With RPBE//rev-vdW-DF2, we obtain for CoI₂(ads) → CoI(ads) + I(ads) on the Co(0001) surface (remark: this method puts whole depositions too far uphill) a reaction energy with each species adsorbed separately of 0.02 eV.

With rev-vdW-DF2, we obtain for the reaction cyclo[CH2CH2CH2CHCH]* → cyclo[CH2CH2CHCHCH]* + H* on Al/Ir-terminated IrAl(110) (remark: not checked against measurements) a reaction energy with each species adsorbed separately of -0.09 eV.

With optB88-vdW//rev-vdW-DF2, we obtain for the reaction C2H4* → 2 CH2* on Al-terminated θ-CuAl2(001) (remark: not checked against measurements) a reaction energy with each species adsorbed separately of -0.69 eV.

With rev-vdW-DF2, we obtain for *RuF₅ + *AlH₂ → *RuF₄ + *AlH₂F on Al-terminated RuAl(100) (remark: this method puts whole depositions too far uphill) a reaction energy with each species adsorbed separately of -2.12 eV.